Computed values

Within PBE+D3(BJ), monoclinic W$_2$MoS$_3$Se$_3$ (Cm, monoclinic) (biaxially strained by -1.6% in the (001) plane) is found to have a calculated bandgap energy of 0.74 eV.
Within HSE06@PBE, orthorhombic cadmium stannate (Cd$_2$SnO$_4$) (Imma, orthorhombic) (at the lattice parameters of Zn$_2$SnO$_4$) is found to have a calculated bandgap energy of 2.42 eV.
Within DFT-PBE, rhombohedral La$_2$LuAlO$_6$ (R$\bar{3}$, rhombohedral) (biaxially strained by -2.25% in the (0001) plane) is found to have a lattice parameter along the a axis of 5.588 Å, a c lattice constant of 13.95 Å, a mass density of 7.604 g/cc, a nearest-neighbor distance averaged over all atoms of 2.032 Å, a minimum first-shell coordination distance d$_{min}$ of Lu of 2.149 Å and a d$_{max}$ from Lu to its first coordination shell of 2.149 Å.
Hg2ZnTe3 (P3m1) was studied in MACE-MPA-0 (machine-learned potential), where its K$_0$ equals 37 GPa.
Within MACE-MPA-0 (machine-learned potential), tetragonal V$_3$Mn$_3$Ga$_2$N$_2$ (P$\bar{4}$m2, tetragonal) is found to have a C44 of 66.76 GPa.
chalcopyrite copper indium diselenide was studied in DFT-PBE, where its lowest zone-center optical phonon frequency (negative if imaginary) equals 56.80 1/cm.
Within MS2, B2 TiRu (Pm-3m) is found to have an electronic DOS in a window of about ±0.2 eV centered on the Fermi energy of 0.227 states/eV per atom and an average band velocity magnitude at E$_F$ of 7.522 10⁵ m/s.
Within MACE-MPA-0 (machine-learned potential), TaNb3P4 (C2/m) (remark: without LO-TO splitting) is found to have a highest-frequency Γ mode without LO–TO splitting of 369 1/cm.
orthorhombic MoTi$_3$V$_2$N$_6$ (Pmm2, orthorhombic) was studied in DFT-PBEsol, where its calculated bandgap energy equals 0.00 eV.
La4InSnSi4 (P4/m) (at 1.5 GPa) was studied in DFT-PBE, where its calculated bandgap energy equals 0.00 eV.
θ-alumina (biaxially strained by +2% in the (001) plane) was studied in HSE06@PBE, where its calculated direct gap E$_g$,dir equals 6.174 eV. When unstrained Al2O3 (α, R-3c) is measured, the band gap is 8.8 eV (direct).
Within MACE-MPA-0 (machine-learned potential), epsilon-triiron nitride (+2% biaxial strain in (11$\bar{2}$0), no Poisson relaxation) is found to have an E(ε) − E(0) of 9.438 meV/atom and an average in-plane stress (σ$_{xx}$ + σ$_{yy}$)/2 (tensile > 0) of 7.104 GPa.
Within PW91, YNbO4 (P-4m2) (remark: doubtful) is found to have an electron band mass of 0.63 m0.
Within DFT-PBE, trigonal Mg$_2$CdZnO$_4$ (P3m1, trigonal) (ordered P3m1 structure with 10% unlike-atom pairs) is found to have an average volume per atom of 13.4 Å3/atom.
Tl2Ga2SeTe3 (Cmmm) was studied in PET-OMAD-S (machine-learned potential), where its formation energy per atom equals -0.37 eV/atom.
trigonal CuZn$_5$O$_6$ (P31m, trigonal) was studied in DFT-PBE, where its magnetization M equals 0.08 Bohr magnetons per atom.